Computed values

gaseous Mo(PF3)5 was studied in PBE0-D3(BJ), where its shortest Mo–P bond distance between the central atom and a ligand equals 2.231 angstrom, its upper end of the range of central Mo to ligand P distances equals 2.344 angstrom, its intrinsic atomic orbital partial charge on the central molybdenum equals -0.55 e and its q(Mo) of the central atom from Bader analysis equals 0.61 e.